We ran WC on the (11-20) surface of SnSiGe2 [R3m] (4.1 Å film, hydrogen-capped) and found that its electron affinity is 3.05 eV. When the (110) surface of SnGe [F-43m] (4.3 Å film, hydrogen-capped) is calculated with DFT-PBEsol, the electron affinity is 3.38 eV. We ran PBE+D3(BJ) on the (100) surface plane of BAl2P2As [Imm2, No. 44] (9.2 Å film) and found that its electron affinity is 4.59 eV. When the (11-20) surface plane of InScN2 [R-3m, No. 166] (9.9 Å film) is calculated with DFT-PBEsol, the electron affinity is 3.95 eV. When the (110) surface plane of sodium lanthanum sulfide (NaLaS2) [I41/amd, No. 141] (6.1 Å film) is calculated with DFT-PBE, the electron affinity is 2.24 eV. We ran HSE06@PBE on the (11-20) surface plane of Al2GaInN4 [P3m1, No. 156] (4.9 Å film) and found that its electron affinity is 4.06 eV. We ran DFT-PBEsol on the (001) surface plane of rock-salt cesium chloride (6.9 Å film) and found that its electron affinity is 1.06 eV. We ran PBEsol+D3 on a chlorine substitutional on oxygen (ClO) (site 3 of 3) in a sheet of SbAsO4 (1 in 16) (remark: doubtful) and found that its electron affinity is 4.77 eV.